DFT results

Q: What does r²SCAN give for As₃O₈Tl (#147)?
A: The a-axis lattice thermal conductivity at 300 K (r2SCAN, phonon BTE) is 1.57 W/mK, the b-axis lattice thermal conductivity at 300 K from the Boltzmann transport equation with r2SCAN is 1.57 W/mK, the lattice thermal conductivity along [001] at 300 K obtained by solving the BTE with r2SCAN force constants is 0.43 W/mK, the phonon mean free path at 50% cumulative lattice thermal conductivity at 300 K (BTE, r2SCAN) is 1.8 nm, the Tr(κL)/3 of the isotopically pure material at 300 K (BTE, r2SCAN functional) is 1.19 W/mK and the τ_4ph⁻¹/τ_tot⁻¹ for heat-carrying modes (r2SCAN-BTE, T = 300 K) is 27.7 %.

Task: estimate the r2SCAN+rVV10 result for Cd2SiS4 (I-42m).
Answer: calculated density 3.73 g/cm3, energy above the convex hull of competing phases 7 meV atom⁻¹ and E_coh per atom 3.61 eV/atom

Task: estimate the r²SCAN result for AlAsO3 (R-3).
Answer: calculated density 3.81 g/cm3, energy above the convex hull of competing phases -3 meV atom⁻¹ and E_coh per atom 5.28 eV/atom

Q: What does r²SCAN give for AlGa₂N₃ (#36)?
A: The cell volume per atom is 11.0 Å³/atom.

Q: What does Boltzmann equation in r2SCAN give for rock-salt CaO (Fm-3m)?
A: The relative coherence contribution to the lattice thermal conductivity at 300 K (BTE, r2SCAN) is 0.53 %, the lattice thermal conductivity anisotropy ratio κ_max/κ_min at 300 K (BTE, r2SCAN) is 1.00, the κ_lat along the lowest-conductivity axis (T = 300 K, BTE, r²SCAN) is 28.21 W/mK, the r2SCAN Boltzmann-equation mean phonon linewidth relative to frequency at 300 K is 1.50 %, the average lattice thermal conductivity at 300 K from the Boltzmann transport equation with r2SCAN is 28.21 W/mK and the isotropically averaged lattice contribution to the thermal conductivity for a crystallite size of 20 nm at 300 K (DFT, r2SCAN) is 10.25 W/mK.
In experiments on it, the thermal conductivity is 14 W/(m K) (ceramic, pore-free).

Task: estimate the r2SCANh result for Cs₂O₁₁Ti₅ (#12).
Answer: total (electronic + ionic) dielectric constant 16.9

Task: estimate the r²SCAN result for Sc₅Si₃ (#193).
Answer: electrical resistivity due to phonon scattering at 300 K in the direction of highest conductivity, calculated with r²SCAN 88.80 uOhm cm, resistivity ratio of the least conductive to the most conductive direction at the r2SCAN level 1.24, phonon-limited resistivity at 77 K from the Ziman formula (r2SCAN) 12.67 uOhm cm, r2SCAN phonon-limited TCR at 300 K 0.380 % per K, Drude mean free time of electrons at 300 K from the r2SCAN functional 15.2 fs and ħω_p (r²SCAN) 1.84 eV

Q: What does r²SCAN give for O₅PTe(011) (#62)?
A: The VBM depth below vacuum is 8.91 eV.

Q: What does LDA against the same mixture relaxed again give for BaLaO (#129) (compare: mixture)?
A: The LDA energy relative to the mixture of competing phases is 98 meV atom⁻¹.

Q: What does r²SCAN give for K3AuSi4 (Pmmn)?
A: The cell volume per atom is 29.2 Å³/atom.

Task: estimate the r²SCAN result for GdFe4Ga8 (I4/mmm) (remark: the magnetic order is undecided).
Answer: maximum atomic magnetic moment μ_max 7.14 Bohr magnetons, magnetisation μ0M 0.10 T, unsigned degree of spin polarisation at EF 37 % and energy by which FM order is favored over the best competing order -9 meV per magnetic atom

Task: estimate the r2SCAN+rVV10 result for Sb2TeI (R-3m).
Answer: compression modulus 23 GPa